With transition-state theory on rev-vdW-DF2//r2SCAN+rVV10, we obtain for the reaction [C2F3O2]* + Mo(CO)6 → [C2F3O2]Mo(CO)5* + CO at a full inhibitor layer of CF3COOH (bound by CF3COOH + OH* → C2O2F3* + H2O; 3.4 per nm²), less one molecule per cell, on a-SiO2 slab with 4.1 surface OH per nm² (1.45 nm² cell, gas at 10 Pa) (remark: not checked against measurements; an unconfirmed saddle; one patch of a glass that a learned potential made; the slab has a lower form; with estimated vibrations) a lg(k/s⁻¹) for the reaction starting from the adsorbed state, 250 °C of -0.9. With transition-state theory on ωB97M-V//r2SCAN+rVV10, we obtain for the reaction W(CO)6 → WC6O6* (in which the surface's Si-N bond parts) on amorphous Si3N4 film surface with NH2 and NH site densities of 4.3 and 4.3 nm⁻², respectively (1.16 nm² cell, gas at 10 Pa) (remark: r2SCAN+rVV10 missed its lab check on sticking probabilities; its edge-sharing tetrahedra may be unusually reactive; one patch of a glass that a learned potential made; the slab has a lower form) a lg(k/s⁻¹) for the reaction starting from the adsorbed state, 250 °C of -2.3.